Computed values

monoclinic K₂PbZrSe₄ (P2/m), Ag atom occupying a K lattice site (site 1 of 2), substituted fraction x = 1/8 by LDA (remark: doubtful: it includes the strain energy of another functional's geometry) => substitution energy 3.2 eV
rhombohedral Ca₂Rh₃Pt (R-3m), Co atom occupying a Rh lattice site, substituted fraction x = 1/12 by PET-OMat-S (machine-learned potential) => substitution energy 0.7 eV
InS (Pnnm), Si substituting for S, 1 in 16 by PBEsol => substitution energy 2.9 eV
tetragonal Ti₁₂AgZn₃ (P4/mmm), Li atom occupying a Zn lattice site (site 1 of 2), substituted fraction x = 1/6 by r2SCAN => substitution energy 1.9 eV